Calculated properties

Compound; Space group; Case; Theory; Static dielectric constant κ
Rb2AcYTeS3; Pm; -; r²SCAN; 12.5
Al1 Cl2 F4 Tl1; C2/m, #12; keeping the TlGaCl2F4 lattice; GGA-PBEsol; 9.4